DFT results

HSE06 on r2SCAN+rVV10 geometries gives monoclinic-phase Hf₀.₅Zr₀.₅O₂ (P21/c) with 3.12% of anion sites occupied by Se (cell and ions relaxed to zero stress, single Hf₁₆Zr₁₆O₆₂Se₂ SQS cell) (remark: not checked against measurements) an energy relative to the polar Pca21 phase of -75.6 meV per formula unit. LDA gives P42/nmc HfO₂ containing 3.12 cation% Sr, compensating O vacancies on 1.56% and further uncompensated O vacancies on 1.56% of the O sites (cell and ions relaxed to zero stress, single Hf₃₁SrO₆₂ SQS cell) (remark: the same calculation in r2SCAN+rVV10 missed its lab check; the tetragonal cell is distorted, and is tetragonal only on average) an energy relative to the polar Pca21 phase of 36.4 meV per formula unit. LDA predicts that the antipolar Pbca polymorph of Hf₀.₅Zr₀.₅O₂ co-substituted with lanthanum (6.25% of metal sites) and cerium (3.12% of metal sites) and compensated by oxygen vacancies (1.56% of oxygen sites) (cell and ions relaxed to zero stress, single Zr₁₅Hf₁₄La₂CeO₆₃ SQS cell) (remark: not checked against measurements) has an energy relative to the polar Pca21 phase of -6.0 meV per formula unit. r2SCAN+rVV10 gives non-polar orthorhombic (Pbcn) HfO2 with Pr on 12.5% of the cation sites and compensating vacancies on 3.12% of the O sites (stress-free, one quasi-random Hf28Pr4O62 cell) (remark: not checked against measurements; the polar phase is strongly distorted) an energy relative to the polar Pca21 phase of 65.4 meV per formula unit. r2SCAN gives monoclinic (P21/c) Hf₀.₅Zr₀.₅O₂ with La on 3.12% of cation sites and F on 1.56% of anion sites (cell and ions relaxed to zero stress, single Zr₁₆Hf₁₅LaO₆₃F SQS cell) (remark: not checked against measurements) an energy relative to the polar Pca21 phase of -47.4 meV per formula unit. r2SCAN gives P42/nmc Hf₀.₅Zr₀.₅O₂ containing 6.25 cation% La, compensating O vacancies on 1.56% and further uncompensated O vacancies on 1.56% of the O sites (cell and ions relaxed to zero stress, single Hf₁₅Zr₁₅La₂O₆₂ SQS cell) (remark: the same calculation in r2SCAN+rVV10 missed its lab check; the tetragonal cell is distorted, and is tetragonal only on average) an energy relative to the polar Pca21 phase of 14.1 meV per formula unit. r2SCAN+rVV10 gives Mg,Ta co-doped antipolar orthorhombic Pbca ZrO₂ with 3.12% Mg and 6.25% Ta on the cation sites (cell and ions relaxed to zero stress, single Zr₂₉Ta₂MgO₆₄ SQS cell) (remark: not checked against measurements) an energy relative to the polar Pca21 phase of -13.2 meV per formula unit. HSE06 on r2SCAN+rVV10 geometries predicts that tetragonal (P42/nmc) HfO₂ co-doped with 12.5 at.% Sc and 6.25 at.% Mo (cation basis) (cell and ions relaxed to zero stress, single Hf₂₆Sc₄Mo₂O₆₄ SQS cell) (remark: the same calculation in r2SCAN+rVV10 missed its lab check; the tetragonal cell is distorted, and is tetragonal only on average) has an energy relative to the polar Pca21 phase of 15.8 meV per formula unit. r2SCAN+rVV10 predicts that nonpolar orthorhombic Pbcn Hf₀.₅Zr₀.₅O₂ co-doped with 6.25% La on the cation sublattice and 3.12% H on the anion sublattice (cell and ions relaxed to zero stress, single Hf₁₅Zr₁₅La₂O₆₂H₂ SQS cell) (remark: not checked against measurements) has an energy relative to the polar Pca21 phase of 88.9 meV per formula unit. HSE06 on r2SCAN+rVV10 geometries predicts that scandium and vanadium co-doped o-HfO₂ (Pbcn), dopant contents 9.38% Sc and 9.38% V of cation sites (cell and ions relaxed to zero stress, single Hf₂₆Sc₃V₃O₆₄ SQS cell) (remark: not checked against measurements) has an energy relative to the polar Pca21 phase of -33.6 meV per formula unit. PBEsol gives tetragonal P42/nmc Hf₀.₅Zr₀.₅O₂ co-doped with Al on 6.25% of cation sites and F on 3.12% of anion sites (cell and ions relaxed to zero stress, single Hf₁₅Zr₁₅Al₂O₆₂F₂ SQS cell) (remark: the same calculation in r2SCAN+rVV10 missed its lab check) an energy relative to the polar Pca21 phase of 22.4 meV per formula unit. r2SCAN+rVV10 gives Al-V co-doped m-HfO₂ (P21/c), 3.12 cat% Al and 3.12 cat% V (cell and ions relaxed to zero stress, single Hf₃₀AlVO₆₄ SQS cell) (remark: not checked against measurements) an energy relative to the polar Pca21 phase of -46.4 meV per formula unit.